{"compound": "aqueous conversion of [Hf(HPO4)(H2O)6]²⁺ (dodecahedral, singlet, ligand bound by 2 phosphoryl O, protonated at phosphoryl O) to [Hf(H2PO4)(OH)(H2O)5]²⁺ (pentagonal bipyramidal, singlet, ligand bound by 1 phosphoryl O, protonated at phosphoryl O ×2)", "system": "balanced by liquid water; ligand, in any protonation state: phosphate", "method": "LC-ωPBE-D3(BJ)/SMD//B3LYP-D4 with no outer waters", "remark": "not checked against measurements", "Gibbs energy change under standard-state conditions at 25 °C [kJ mol⁻¹]": 0.1}